First-principles data

RPBE//rev-vdW-DF2 gives AlH(CH3)2(ads) + Ti(CH3)Cl3(ads) → AlH(CH3)2Cl(ads) + Ti(CH3)Cl2(ads) on Al-terminated γ-TiAl(110) a ΔE‡ from the separately adsorbed reactants of 0.99 eV.

RPBE//rev-vdW-DF2 predicts that the step from cyclo[C(O)CHCHCHCHCHCHCH]* and O* (initial state) to cyclo[C(O)CCHCHCHCHCHCH]* and OH* (final state) on the Cu(111) facet has a ΔE‡ from the separately adsorbed reactants of 1.02 eV.

rev-vdW-DF2 predicts that the reaction MoO2Cl2* + Si* → MoO2Cl* + SiCl* on Si-terminated hexagonal MoSi2(10-11) (remark: this method missed its lab check) has a ΔE‡ from the separately adsorbed reactants of 0.95 eV.

RPBE//rev-vdW-DF2 gives the reaction of Al(CH3)* with H* forming Al* and CH4* on Al/Ni-terminated NiAl(110) a ΔE‡ from the separately adsorbed reactants of 1.92 eV.

r2SCAN+rVV10//rev-vdW-DF2 gives Cp(ads) + O(ads) → cyclo[CCHCHCHCH](ads) + OH(ads) on the Ru(10-15) surface (remark: the same calculation in rev-vdW-DF2 missed its lab check) a ΔE‡ from the separately adsorbed reactants of 1.46 eV.

RPBE//rev-vdW-DF2 gives the reaction Mo(N(CH3)2)2(NH2)* + H* → Mo(N(CH3)2)(NH2)* + HN(CH3)2* on Mo/N-terminated β-Mo2N(001) (remark: the saddle is only one stage's, and another may be higher; DFT didn't follow the whole path) a ΔE‡ from the separately adsorbed reactants of 1.54 eV.

r2SCAN+rVV10//rev-vdW-DF2 gives the reaction Ru(EtCp)* + H* → Ru* + EtCpH* on Al-terminated RuAl(100) (EtCpH: 1-ethylcyclopentadiene) (remark: the same calculation in rev-vdW-DF2 missed its lab check; the saddle is only one stage's, and another may be higher; a much lower path may exist; DFT didn't follow the whole path) a ΔE‡ from the separately adsorbed reactants of 2.81 eV.

rev-vdW-DF2 predicts that the reaction Ru(Me-amd)2* + H* → Ru(Me-amd)* + HMe-amd* on Ru/Si-terminated CsCl-type RuSi(110) (HMe-amd: N,N'-dimethylacetamidine, Me-amd: N,N'-dimethylacetamidinate) (remark: this method missed its lab check; the barrier may be far too high, as the path may not begin at the reactant's lowest pose; DFT didn't follow the whole path) has a ΔE‡ from the separately adsorbed reactants of 2.07 eV.

RPBE//rev-vdW-DF2 predicts that the reaction Co(Me-amd)2* + O* → Co(CH3NC(CH3)NCH2)(Me-amd)* + OH* on Co(0001) (Me-amd: N,N'-dimethylacetamidinate) has a ΔE‡ from the separately adsorbed reactants of 1.00 eV.

optB88-vdW//rev-vdW-DF2 predicts that the reaction Ni(dmap)2* + H* → Ni(dmap)* + Hdmap* on Ni/Si-terminated NiSi(111) (Hdmap: 1-dimethylamino-2-propanol, dmap: 1-dimethylamino-2-propoxide) (remark: the same calculation in rev-vdW-DF2 missed its lab check; the saddle is only one stage's, and another may be higher; DFT didn't follow the whole path) has a ΔE‡ from the separately adsorbed reactants of 1.14 eV.

RPBE//rev-vdW-DF2 predicts that TiCl4* + AlCl2* -> AlCl3* + TiCl3* on Al-terminated Al3Ti (110) has a ΔE‡ from the separately adsorbed reactants of 0.45 eV.

optB88-vdW//rev-vdW-DF2 gives Al(CH3)3* + ScBr3* -> Al(CH3)3Br* + ScBr2* on Al/Sc-terminated Al3Sc (111) (remark: the same calculation in rev-vdW-DF2 missed its lab check; the saddle is only one stage's, and another may be higher; DFT didn't follow the whole path; the top lies below the separated reactants or products) a ΔE‡ from the separately adsorbed reactants of 0.66 eV.

r2SCAN+rVV10//rev-vdW-DF2 gives the reaction Ir(acac)3* + H* → Ir(acac)2* + Hacac* on Ir(111) (Hacac: acetylacetone (enol), acac: acetylacetonate) (remark: the same calculation in rev-vdW-DF2 missed its lab check; the barrier may be far too high, as the path may not begin at the reactant's lowest pose; only an estimate, as no saddle converged) a ΔE‡ from the separately adsorbed reactants of 1.44 eV.

rev-vdW-DF2 gives the reaction C2H5* + O* → C2H4* + OH* on the Mo(110) surface (remark: this method missed its lab check) a ΔE‡ from the separately adsorbed reactants of 1.26 eV.

RPBE//rev-vdW-DF2 gives the reaction CH3OH* + F* → CH3O* + HF* on the W(110) surface (remark: a lower minimum lies just before the saddle) a ΔE‡ from the separately adsorbed reactants of 0.51 eV.

optB88-vdW//rev-vdW-DF2 predicts that the conversion of Ti(CH3)2* + H* to Ti(CH3)* + CH4* on the Si termination of C49-TiSi2(021) (cell axes a < c < b) (remark: the same calculation in rev-vdW-DF2 missed its lab check; a bond is so stretched that an adsorbate may be little more than its pieces; the barrier may be far too high, as the path may not begin at the reactant's lowest pose; the path may not begin at the reactant's pose) has a ΔE‡ from the separately adsorbed reactants of 1.12 eV.